{"compound": "ordered CuIn₀.₅Al₀.₅S₀.₅Se₁.₅", "space_group": "P1", "system": "V_S (q = 0) defect, 40-atom supercell, referenced to the pure elements", "method": "WC", "remark": "doubtful: it includes the strain energy of another functional's geometry", "formation energy [eV]": 2.92}
{"compound": "SnZnSiO₅", "space_group": "Amm2", "system": "V_Zn (q = 0) defect (2-fold site), 48-atom supercell, referenced to the pure elements", "method": "MACE-MPA-0 (machine-learned potential)", "formation energy [eV]": 3.35}
{"compound": "U₂Cs₂O₇", "space_group": "C2/m", "system": "V_O (q = 0) defect (4-fold site), 33-atom supercell, referenced to the pure elements", "method": "MACE-MPA-0+D3(BJ) (machine-learned potential)", "formation energy [eV]": 3.46}
{"compound": "Cu₂LaGeSi", "space_group": "I4mm", "system": "V_Si (q = 0) defect, 25-atom supercell, referenced to the pure elements", "method": "vdW-DF3-opt2", "remark": "doubtful: it includes the strain energy of another functional's geometry", "formation energy [eV]": 2.42}
{"compound": "GaYI₄", "space_group": "C2/m", "system": "Oᵢ (q = 0) defect, 36-atom supercell, referenced to the pure elements", "method": "r2SCAN+rVV10", "formation energy [eV]": -1.90}
{"compound": "Ni₄PtFe₃", "space_group": "I4/mmm", "system": "V_Ni (q = 0) defect, 32-atom supercell, referenced to the pure elements", "method": "GGA-PBEsol", "formation energy [eV]": 1.90}
{"compound": "Bi₄Sc₂Ba₃", "space_group": "C2/m", "system": "V_Bi (q = 0) defect (6-fold site), 27-atom supercell, referenced to the pure elements", "method": "HSE", "remark": "doubtful: it includes the strain energy of another functional's geometry", "formation energy [eV]": 2.17}
{"compound": "ordered Hf₀.₅Zr₀.₅SSe", "space_group": "P2/m", "system": "V_Hf (q = 0) defect (next to 2 S and 4 Se), 24-atom supercell, referenced to the pure elements", "method": "PET-OMAD-S+D3(BJ) (machine-learned potential)", "formation energy [eV]": 7.36}
{"compound": "ZnCd₅S₂Te₄", "space_group": "P3m1", "system": "Cdᵢ (q = 0) defect, 48-atom supercell, referenced to the pure elements", "method": "r2SCAN+D3(BJ)-ATM+SOC", "remark": "doubtful: it includes the strain energy of another functional's geometry", "formation energy [eV]": 1.87}
{"compound": "In₃PtIr₂Mg₃", "space_group": "P6̄2m", "system": "V_Mg (q = 0) defect, 27-atom supercell, referenced to the pure elements", "method": "HSE", "remark": "doubtful: it includes the strain energy of another functional's geometry", "formation energy [eV]": 1.70}
{"compound": "CuNi₈", "space_group": "I4/mmm", "system": "Cu_Ni (q = 0) defect (next to 2 Cu and 10 Ni), Ni-rich limit, 27-atom supercell", "method": "r2SCAN+rVV10", "remark": "doubtful: it includes the strain energy of another functional's geometry", "formation energy [eV]": -0.15}
{"compound": "ordered CdS₀.₅Se₀.₅", "space_group": "R3m", "system": "V_Se (q = 0) defect (site 1 of 4), 48-atom supercell, referenced to the pure elements", "method": "PET-MAD-S 1.6 (machine-learned potential)", "formation energy [eV]": 2.89}